non-crystalline InGaZnO₄, Zn atom (bonded to 3 O; to 4 O without the defect; 2.11 Å from the defect) at an O vacancy (charge 0; the missing O was bonded to 2 Ga and 1 Zn; nearest metals Ga at 1.1 Å, Zn at 2.1 Å, Ga at 2.8 Å, Ga at 3.0 Å and Ga at 3.2 Å)
functional: HSE06 on r2SCAN geometries
remark: such values missed their lab check; a learned potential made the glass
quadrupole coupling C_Q of ⁶⁷Zn: 55.0 MHz